Simulation summary

HSE12s predicts that a Si4C(110) slab (I4_1/amd) (9.9 Å thick film) (remark: doubtful: it includes the strain energy of another functional's geometry) has a surface energy σ of 1.34 J/m2.
SOGGA predicts that Sr3Sn2O7 (Cmcm) has a calculated maximum gap around the Fermi energy of 2.410 eV and a calculated gap between the highest occupied and lowest unoccupied levels of 2.410 eV.
r2SCAN predicts that a Mg2Cd3STe4(11-20) slab (R3m) (8.9 Å thick film) has an ionization potential (IP) of 5.75 eV.
r2SCAN gives Tl2TcCl6 (Fm-3m) an electronic DOS in a window of about ±0.4 eV centered on the Fermi energy of 0.835 states/eV per atom.
r2SCAN gives a Cd_Sn center (6-fold site) in Ir2PdSn4 (R-3m) (sublattice concentration 1/16) a cell length a of 4.206 Å, a lattice parameter c of 28.22 Å, an average distance from the dopant site to its 6 nearest neighbors of 2.850 Å and a relative variation of the volume per atom of -0.045 %.
PET-OMat-S (machine-learned potential) predicts that HfVO4 (Pmc2_1) has a Voigt–Reuss–Hill shear modulus of 24.00 GPa, an E_Hill of 65.28 GPa, a frequency of the highest optical mode at Γ in the computed cell of 937.9 cm^-1, a Poisson's ratio from the Hill-averaged bulk and shear moduli of 0.360, a longitudinal sound velocity vl (polycrystalline) of 5.012 km/s and an aggregate shear-wave velocity VS of 2.346 km/s.
MS1 gives a Ga2SSeTe(010) slab (Cm) (5.8 Å thick film) an ionization potential (IP) of 5.99 eV.
r2SCAN predicts that Sc2S2Se (Immm) has a V/N of 22.8 Å³ per atom.